DFT results

[r2SCAN+U] NaSrFeF6 (space group No. 19) (remark: the magnetic order is undecided): largest atomic moment = 4.08 μB, magnetisation = 0.45 T, lead of parallel spins over the best other order = 0.0 meV per magnetic atom
[HSE06] NiNb2O6 (space group P42/mnm): largest atomic moment = 1.72 μB, magnetisation = 0.00 T, lead of parallel spins over the best other order = -4 meV per magnetic atom
[r²SCAN] Zr5Hg3 (space group No. 140): largest atomic moment = 0.47 μB, magnetisation = 0.21 T, size of the spin polarisation at Fermi level = 3 %, lead of parallel spins over the best other order = 6 meV per magnetic atom
[r²SCAN] GdTe3 (space group No. 63): largest atomic moment = 7.07 μB, magnetisation = 0.00 T, size of the spin polarisation at Fermi level = 0.00 %